intermetallic Ti2WAl [P4/mmm] by r2SCAN meta-GGA => elastic constant C13 104.8 GPa, elastic constant C33 222.4 GPa, elastic constant C44 87.63 GPa, Poisson's ratio (Hill average) 0.280, longitudinal speed of sound in a polycrystal 5.721 km/s, transverse speed of sound in a polycrystal 3.163 km/s
sodium scandium oxide NaScO2 [R-3m] by r2SCAN meta-GGA => mean electron mass 0.52 m_e